As measured, PbF2 (Fm-3m) has a formation enthalpy of -676.13 kJ/mol (beta). Calculations on β-PbF$_{2}$ (relaxed from the fluorite structure) with PET-MAD-S 1.6 (machine-learned potential) yield a formation energy of -2.60 eV per atom.

Calculations on Ta$_{2}$V$_{2}$CN$_{3}$ (space group #156) with optB88-vdW yield a DOS within ~0.2 eV of E$_{F}$ of 0.412 states/eV per atom.

Experiment gives unstrained LiCl (NaCl type, Fm-3m) a static permittivity of 12 (infrared reflectivity oscillator fit). Calculations on rock-salt LiCl (space group Fm-3m) (+1.6% uniaxial strain along [001]) with DFT-PBE yield an ε$_{s}$ of 17.3.

As measured, NbC (Fm-3m) has a Poisson's ratio of 0.21 (fcc). With DFT (LDA), we obtain for B1 NbC (remark: doubtful) an isotropic Poisson ratio (VRH) of 0.221 and a polycrystalline P-wave velocity of 8.931 km s⁻¹.

Calculations on a sheet of ZrSnSe4 (+1.2% uniaxial strain in its plane, at right angles to a shortest lattice vector) with DFT-PBEsol yield a workfunction of 5.83 eV.

With DFT-PBEsol, we obtain for NaBi (space group #123) (remark: without LO-TO splitting) a maximum zone-center phonon frequency (no LO-TO splitting) of 161 cm-1.

Measurements on MgCl2 (R-3m) find a band gap of 9.2 eV. Calculations on β-MgCl2 (space group P-3m1) with HSE06@PBE yield a calculated energy gap of 6.94 eV.

Calculations on Na2TiMoO6 (space group R3) (+3% biaxial strain in the (0001) plane) with DFT (LDA) yield an energy difference ΔE with respect to the unstrained lattice of 16.55 meV/atom and a direction-averaged in-plane stress σ$_{ip}$ (positive for tension) of 7.651 GPa.

With DFT-PBEsol, we obtain for IrCo$_{3}$GeSi$_{3}$ (space group #146) an incompressibility of 235 GPa.

With DFT-PBE, we obtain for Pb2SnNbO6 (space group P4/mmm) a formation energy of -1.74 eV per atom.

Calculations on HfPtSe4 (space group C2/m) (+3.6% biaxial strain in the (100) plane, other dimensions held) with DFT (LDA) yield a calculated energy gap of 0.00 eV.

Calculations on beta-Mg2P2O7 (space group C2/m) with DFT-PBEsol yield a formation energy of -2.65 eV per atom.

Calculations on Bi$_{2}$O$_{2}$Te (space group #139) with r2SCAN+D4 yield a mean atomic volume of 20.1 Å3/atom.

Calculations on CdHg$_{2}$S$_{3}$ (space group #21) with DFT (LDA) yield a formation energy of -0.39 eV per atom.

Calculations on SnSiO$_{4}$ (space group #65) with PET-OMat-S+D3(BJ) (machine-learned potential) yield a mean atomic volume of 10.1 Å3/atom.

With DFT-PBE, we obtain for CoNiAl$_{2}$ (space group #123) a magnetic moment of 0.16 μB per atom.